* Ca5Rh9Pb2B2 (P-6m2): DFT-r2SCAN total magnetic moment per atom 0.00 μB per atom
* Ba4Pb3BiO12 (P2/m): DFT-r2SCAN total magnetic moment per atom 0.00 μB per atom
* VMn2As (Fm-3m): DFT-r2SCAN total magnetic moment per atom 1.06 μB per atom
* Ca2P2S6 (P21/c): r2SCAN+rVV10 total magnetic moment per atom 0.00 μB per atom
* CsNaTe2 (I4/mcm): r2SCAN+rVV10 total magnetic moment per atom 0.00 μB per atom
* W2IrB2 (Pnnm): DFT-r2SCAN total magnetic moment per atom 0.00 μB per atom
* cubic perovskite CaNiH3: DFT-r2SCAN total magnetic moment per atom 0.00 μB per atom
* cubic barium fluoride: r2SCAN0 total magnetic moment per atom 0.00 μB per atom
* ScSeCl (Pmmn): r2SCAN+rVV10 total magnetic moment per atom 0.00 μB per atom
* C3PO2 (P1): r2SCAN+rVV10 total magnetic moment per atom 0.00 μB per atom
* Mn(OH)Cl (Pnma): r2SCAN+U+rVV10 total magnetic moment per atom 0.00 μB per atom
* potassium phosphide (K3P) (P63/mmc): DFT-HSE06 total magnetic moment per atom 0.00 μB per atom